DFT results

compound & case & functional & remark & result \\
\hline
wurtzite Al0.67Sc0.33N with La on 12.5% of the cation sites & stress-free, one quasi-random Al26Sc16La6N48 cell, single domain & HSE06 hybrid DFT & not checked against measurements & second-order elastic constant C11 236 GPa; second-order elastic constant C12 133 GPa; second-order elastic constant C13 117 GPa; second-order elastic constant C33 206 GPa; second-order elastic constant C44 80 GPa \\
amorphous In-Ga-Zn oxide (In:Ga:Zn = 5:1:3) & Zn atom (bonded to 5 O; to 4 O without the defect; 3.80 Å from the defect) at interstitial H (charge -1; as a hydroxyl; nearest metals In at 2.5 Å, In at 2.6 Å, In at 2.6 Å, In at 2.7 Å and Zn at 3.4 Å) & LAK on r2SCAN geometries & such values missed their lab check; a learned potential made the glass; it may ionize in a larger cell; metals trap two of the electrons, and in HSE06 such forms are almost never as stable as charge +1; includes a lasting rearrangement of the glass & nuclear quadrupole coupling constant C_Q of ⁶⁷Zn 12.0 MHz \\
β-Si3N4(0001) with 6.0 OH and 6.0 NH per nm² & reaction O-H* + Mo(NtBu)2(NMe2)2 → O-Mo(NtBu)(NHtBu)(NMe2)2* (Mo(NtBu)2(NMe2)2 = bis(tert-butylimido)bis(dimethylamido)molybdenum), 1.50 nm² cell, gas at 10 Pa & transition-state theory on r2SCAN+rVV10 & this method missed its lab check on sticking probabilities; a lower path may exist; the product can fall back, so it assumes a further step that takes 1 s; the slab has a lower form; with estimated vibrations & log10 of the net turnover frequency in s⁻¹ at 150 °C, neglecting competing reactions -3.2; log10 of the net turnover frequency in s⁻¹ at 250 °C, neglecting competing reactions -6.0; log10 of the net turnover frequency in s⁻¹ at 350 °C, neglecting competing reactions -7.8; log10 of the net turnover frequency in s⁻¹ at 450 °C, neglecting competing reactions -9.2 \\
model 4 of a 4H-SiC slab with SiO$_{2}$-covered polar surfaces & model's 78 Si atoms bonded to four C in the 4H-SiC in a stack & PBEsol on HSE06 geometries & atoms' shifts narrowly missed their lab check; one small model of the interface; the frozen core made Si's shifts 12% too large in test molecules & mean initial-state Si 2p binding-energy shift (relative to the mean line inside the 4H-SiC) 0.00 eV; lowest initial-state Si 2p binding-energy shift (relative to the mean line inside the 4H-SiC) -0.34 eV; highest initial-state Si 2p binding-energy shift (relative to the mean line inside the 4H-SiC) 0.35 eV \\